{"formula": "RbSiH3 (rubidium silanide)", "sg": "R3m", "xc": "r2SCAN meta-GGA", "calculated min. direct gap [eV]": 3.12}
{"formula": "CaSn3F8 (calcium tin fluoride)", "sg": "Ia-3", "xc": "HSE06 hybrid DFT", "calculated min. direct gap [eV]": 4.67, "calculated Eg (with SOC) [eV]": 4.65}
{"formula": "BaMgAlI7 (barium magnesium aluminum iodide)", "sg": "P1", "xc": "HSE06 hybrid DFT", "calculated min. direct gap [eV]": 3.94, "calculated Eg (with SOC) [eV]": 3.74}
{"formula": "Sr3CoN3 (strontium cobalt nitride)", "sg": "P63/m", "xc": "HSE06 hybrid DFT", "calculated min. direct gap [eV]": 1.14}
{"formula": "RbIn(CO3)2", "sg": "C2/c", "xc": "HSE06 hybrid DFT", "calculated min. direct gap [eV]": 5.76, "density [g/cm^3]": 3.88}
{"formula": "CdGa2Te4 (cadmium gallium telluride)", "sg": "I-42m", "xc": "HSE06 hybrid DFT", "calculated min. direct gap [eV]": 1.23}
{"formula": "CsCdF3", "sg": "P63/mmc", "xc": "HSE06 hybrid DFT", "calculated min. direct gap [eV]": 6.17}
{"formula": "HgAl2S4 (mercury aluminum sulfide)", "sg": "I-4", "xc": "HSE06+D3", "calculated min. direct gap [eV]": 3.38, "density [g/cm^3]": 4.21, "energy relative to competing phases [meV atom⁻¹]": 45, "lab value": "density 4.11 g/cm³ (tetragonal, chalcopyrite type, X-ray density)"}